First-principles data

| formula | symmetry | system | method | remark | surface formation energy [J/m^2] |
|---|---|---|---|---|---|
| SnS2 (331) | Fd-3m, No. 227 | - | r²SCAN | perhaps lowered by a distortion | 0.47 |
| PrAg8Al4 (101) | I4/mmm, No. 139 | - | r²SCAN | - | 1.13 |
| Ge3AsP2 (20-1) | C2/m, No. 12 | - | r²SCAN+rVV10 | - | 0.16 |
| RbNa2SbSe4 | I-42m | (301) surface | r²SCAN | perhaps lowered by a distortion | 0.28 |
| Sc3HgS | Pnma | (110) surface | r²SCAN+rVV10 | - | 1.39 |
| Ca2CdS3 | Fdd2 | (132) surface | r²SCAN | - | 0.54 |
| ZrPdSn (110) | F-43m, No. 216 | - | r²SCAN+rVV10 | - | 2.06 |
| BaLa2MgO5 | Immm | (013) surface | r²SCAN | - | 0.82 |
| eta-W4Co2C (311) | - | - | r²SCAN | - | 3.35 |
| TiTa3Si2 (001) | Fmm2, No. 42 | - | r²SCAN | - | 2.89 |
| Ti2InN (10-10) | P6_3/mmc, No. 194 | - | GGA-PBEsol | - | 1.64 |
| Lu3Ni2Ga4 (21-30) | P-6, No. 174 | no spin | r²SCAN | - | 1.58 |
| Pd4Cu3Si | I4/mmm | (116) surface | r²SCAN | - | 1.63 |
| Cu3Au-type Pd3Pb (211) | - | - | r²SCAN | - | 1.29 |
| TaRuP (112) | Pnma, No. 62 | - | r²SCAN | - | 2.12 |
| NaV3O8 (10-1) | P2_1/m, No. 11 | - | r²SCAN | - | 0.33 |